Computed values

At the binary-encounter-Bethe (BEB) theory on Hartree-Fock orbitals with an ωB97M-V threshold level, gaseous Mg(OH)(acac) (name: (acetylacetonato)(hydroxo)magnesium) (remark: not checked against measurements) shows a k<sub>iz</sub> (Maxwellian, T<sub>e</sub> = 2 eV) of 3.4e-16 m³/s, a k<sub>iz</sub> (Maxwellian, T<sub>e</sub> = 3 eV) of 2.7e-15 m³/s, a k<sub>iz</sub> (Maxwellian, T<sub>e</sub> = 5 eV) of 1.9e-14 m³/s and a k<sub>iz</sub> (Maxwellian, T<sub>e</sub> = 10 eV) of 1e-13 m³/s.
At the rev-vdW-DF2 level, Al(CH<sub>3</sub>)ClF* → Al(CH<sub>3</sub>)F* + Cl* on Al/Ru-terminated RuAl(110) shows an Al–Cl distance in the transition state, breaking bond of 2.59 angstrom, a transition-state imaginary-mode wavenumber with immobile slab atoms, sign dropped of 91 cm⁻¹, a net charge on the adsorbate at the saddle point (Bader partitioning) of -0.14 e and a zero-point energy contribution to the forward activation barrier of -0.01 eV.
According to PBE0-D3(BJ)//ωB97X-D3(BJ), the gas-phase ligand exchange CpRu(CO)2Et + BCl<sub>3</sub> → CpRu(CO)2Cl + BCl<sub>2</sub>CH<sub>2</sub>CH<sub>3</sub> (remark: not checked against measurements) has an enthalpy of the singlet transition state relative to the separated reactants at 298 K of 35.2 kJ mol⁻¹.
According to ωB97M-V//ωB97X-D3(BJ), the gas-phase dissociative ionization e⁻ + GeMe3(NiPr2) → GeMe2(NiPr2)⁺ + CH3 + 2 e⁻ (remark: not checked against measurements) has a reaction threshold energy from thermochemistry at 0 K of 8.76 eV.
At the transition-state theory on HSE06-D3(BJ)//r²SCAN+rVV10 with a CCSD(T) cluster correction level, the reaction O-H* + SiI4 → O-SiI3* + HI (first ligand exchange) on α-cristobalite SiO2(101) with 4.9 single silanols per nm² (1.63 nm² cell) (remark: r2SCAN+rVV10 missed its lab check on barriers) shows a log10 k for the surface reaction of the adsorbed reactant (k in s⁻¹, 300 °C) of 1.7 and a log10 k for the surface reaction of the adsorbed reactant (k in s⁻¹, 400 °C) of 3.3.
According to rev-vdW-DF2, cyclo-CCCHCCH(O)CH_ads at the Ir(100) surface (remark: this method missed its lab check) has a formation energy (gas-phase references: H<sub>2</sub>O, CH<sub>4</sub>, H<sub>2</sub>) of 7.50 eV.
At the ωB97X-D3(BJ) level, the transition state of the gas-phase abstraction Rh(EtCp)(CO)2 + Cl → Rh(cyclo[C(CH2CH2)CHCHCHCH])(CO)2 + HCl (doublet path) shows a C-H distance (breaking bond) of 1.41 angstrom, a Mayer bond order of the breaking C–H bond of 0.41, a length of the forming Cl–H bond of 1.46 angstrom and a forming-bond Cl-H Mayer BO of 0.63.
According to rev-vdW-DF2, the band of the O-H stretch of hydrogen-bonded OH bonded to two Hf (the highest in wavenumber of 3 such; one mode per cell) at the reacting site before the step O-H* + (O)2HfCl2* → (O)3HfCl* + HCl (earlier: HfCl4 binds at O-H and loses Cl as HCl, then the grafted group loses Cl as HCl to another O-H; one surface proton had also moved) on hydroxylated monoclinic HfO2(001), with 7.6 bridging OH per nm² (1.1 nm² cell) (remark: such values missed their lab check in r2SCAN+rVV10) has a harmonic frequency of 3167 cm⁻¹.